First-principles data

ordered Hf<sub>0.5</sub>Zr<sub>0.5</sub>Sb<sub>0.5</sub>P<sub>0.5</sub> (P6<sub>3</sub>mc, hexagonal) | r2SCAN | states at the Fermi level 0.23 per eV per atom
SrMg<sub>2</sub>InGa (I4mm, tetragonal) | r2SCAN | states at the Fermi level 0.46 per eV per atom
MgCo<sub>2</sub>Al<sub>9</sub> (P6/mmm, hexagonal) | r2SCAN | states at the Fermi level 0.27 per eV per atom
MnV<sub>3</sub>Se<sub>6</sub> (R3, rhombohedral) | r2SCAN | states at the Fermi level 0.17 per eV per atom
Sc<sub>3</sub>Ga<sub>2</sub>Al<sub>4</sub> (C2/m, monoclinic) | r2SCAN | states at the Fermi level 0.38 per eV per atom
ordered CuIn<sub>0.5</sub>Al<sub>1.5</sub> (P-4m2, tetragonal) | r2SCAN | states at the Fermi level 0.26 per eV per atom
YPt<sub>5</sub>Sb (P4/mmm, tetragonal) | r2SCAN | states at the Fermi level 0.15 per eV per atom
Mg2Ag3Ga (Cmmm) | r2SCAN | states at the Fermi level 0.23 per eV per atom
ZrZn<sub>3</sub> (P6<sub>3</sub>/mmc, hexagonal) | r2SCAN | states at the Fermi level 0.42 per eV per atom
Ti<sub>6</sub>Ni<sub>2</sub>N (C2/m, monoclinic) | r2SCAN | states at the Fermi level 0.80 per eV per atom
Ag<sub>4</sub>HfF<sub>10</sub> (I4/m, tetragonal) | r2SCAN | states at the Fermi level 0.38 per eV per atom
Mn2RhS4 (Imma) | r2SCAN | states at the Fermi level 0.19 per eV per atom